compound & case & theory & remark & result \\
\hline
the aqueous cleavage of the Si-O bond of Si(OH)2-O in the ring Si(OH)2O(Si(OH)2O)2 (a cluster model of strained SiO2) by HF2⁻ & 3 further explicit waters, etchant at 1 mol/L, associative path & PBE0-D3(BJ)/SMD//B3LYP-D4 & this method missed its lab check; the change with temperature is unreliable & log10 of the Eyring rate per bond in s⁻¹ (80 °C, 1 mol/L of etchant) 4.8 \\
reaction of the H2PO4⁻ anion with Ti(OH)3–OTi(OH)3 (model compound for TiO2) that cleaves the Ti–O linkage in water & explicit solvation by 3 further H2O, 1 mol dm⁻³ etchant, mechanism in which the metal first coordinates the new ligand & ωB97M-V/C-PCM//B3LYP-D4 & this method missed its lab check; the change with temperature is unreliable; the metal has fewer neighbors than in many solids, so may react far more easily than its film; the metal may hold too few waters; ωB97M-V's barriers on metals are below measured ones; forms with a further bridge, which can be much lower, were left out & log10 of the Eyring rate per bond in s⁻¹ (80 °C, 1 mol/L of etchant) 1.7; log10 of the Eyring rate per bond in s⁻¹ (160 °C, 1 mol/L of etchant) 3.7 \\
the aqueous cleavage of the Si-O bond of SiH3-OH by HF with H3O⁺ & 3 further explicit waters, etchant at 1 mol/L, its parts already together, associative path & r²SCAN-D4/SMD//B3LYP-D4 & this method missed its lab check; the change with temperature is unreliable & log10 of the Eyring rate per bond in s⁻¹ (80 °C, 1 mol/L of preassociated etchant) 5.0 \\
the aqueous cleavage of the Si-H bond of Si(SiH3)3-H (a cluster model of silicon) by HCl & 3 further explicit waters, etchant at 1 mol/L, its parts already together, direct path with no adduct & r²SCAN-D4/SMD//B3LYP-D4 & this method missed its lab check; the change with temperature is unreliable & log10 of the Eyring rate per bond in s⁻¹ (80 °C, 1 mol/L of preassociated etchant) -2.5 \\
HF2⁻-induced splitting of the Si–N bond of the water-solvated silicon nitride cluster Si(NH2)3-NHSiF3 & 3 additional explicit water molecules, 1 M etchant, associative mechanism & r²SCAN-D4/SMD//B3LYP-D4 & this method missed its lab check; the change with temperature is unreliable; probably overstates the barrier, as another protonated group would leave first; ωB97M-V's Si-N barriers are far below those from measured etch rates & log10 of the Eyring rate per bond in s⁻¹ (80 °C, 1 mol/L of etchant) 1.9 \\
the aqueous oxidation of the Si-H bond of SiH-H on an edge of a ten-atom cage cut from silicon and capped with H, as on a (100) face (a cluster model of silicon) by peracetic acid & 3 further explicit waters, etchant at 1 mol/L, multistep oxidation & ωB97M-V/C-PCM//B3LYP-D4 & this method missed its lab check; the change with temperature is unreliable & log10 of the Eyring rate per bond in s⁻¹ (80 °C, 1 mol/L of etchant) -10.8 \\
cleavage of the Mo–O bond by NH3 in water for the MoO2(OH)-OMoO2OH cluster model of MoO3 & explicit solvation by 3 further H2O, 1 mol dm⁻³ etchant, mechanism in which the metal first coordinates the new ligand & ωB97M-V/C-PCM//B3LYP-D4 & this method missed its lab check; the change with temperature is unreliable; the metal has fewer neighbors than in many solids, so may react far more easily than its film; the metal may hold too few waters; ωB97M-V's barriers on metals are below measured ones; forms with a further bridge, which can be much lower, were left out & log10 of the Eyring rate per bond in s⁻¹ (80 °C, 1 mol/L of etchant) 3.6 \\
aqueous cleavage of the Si-H bond of Si(AsH2)(SiH3)(OH)-H (a cluster model of silicon with arsenic) by HF2⁻ & 3 additional explicit water molecules, 1 M etchant, associative mechanism & r²SCAN-D4/SMD//B3LYP-D4 & this method missed its lab check; the change with temperature is unreliable & log10 of the Eyring rate per bond in s⁻¹ (80 °C, 1 mol/L of etchant) 4.8 \\